V substituting for Ta (site 1 of 2) in Hf3Ta2NbC6 [P3m1] (1 in 6) was studied in r2SCAN meta-GGA, where its density of electronic states g(E) within roughly 0.4 eV on either side of the Fermi level equals 0.251 states/eV per atom.
Within r2SCAN meta-GGA, a neutral Pt-on-Ga antisite in Rh6PtGa [C2/m] (32-atom cell) is found to have a density of electronic states g(E) within roughly 0.4 eV on either side of the Fermi level of 1.213 states/eV per atom.
Within DFT (PBEsol), Pt substituting for Mn in MnAl [Pm-3m] (6.25% Pt) is found to have a density of electronic states g(E) within roughly 0.4 eV on either side of the Fermi level of 0.936 states/eV per atom, a near-EF spin polarization of -74.33 %, a cell spin magnetic moment of 26.57 Bohr magnetons and a maximum site-projected spin moment of 1.935 Bohr magnetons.
Within DFT (PBEsol), a tantalum-on-germanium substitution (TaGe) in full-Heusler Co₂MnGe (25% Ta) is found to have a density of electronic states g(E) within roughly 0.4 eV on either side of the Fermi level of 0.436 states/eV per atom, a near-EF spin polarization of 29.47 %, a cell spin magnetic moment of 20.97 Bohr magnetons and a maximum site-projected spin moment of 3.304 Bohr magnetons.
A vanadium-on-manganese substitution in MnCrAs [P4/nmm] (1 in 8) was studied in HSEsol, where its density of electronic states g(E) within roughly 0.4 eV on either side of the Fermi level equals 0.107 states/eV per atom, its near-EF spin polarization equals -17.79 %, its cell spin magnetic moment equals 1.983 Bohr magnetons and its maximum site-projected spin moment equals 4.357 Bohr magnetons.
Nb₄Ta₃Zr [P4/mmm] was studied in DFT (PBEsol), where its density of electronic states g(E) within roughly 0.4 eV on either side of the Fermi level equals 1.463 states/eV per atom.
Rh₆Mg₅Te [Cmmm] was studied in r2SCAN meta-GGA, where its density of electronic states g(E) within roughly 0.4 eV on either side of the Fermi level equals 0.272 states/eV per atom.
Within r2SCAN meta-GGA, a neutral O vacancy (next to 2 Cu and 1 Hf) in CuInHfO4 [Pmc21] (28-atom cell) is found to have a density of electronic states g(E) within roughly 0.4 eV on either side of the Fermi level of 0.182 states/eV per atom.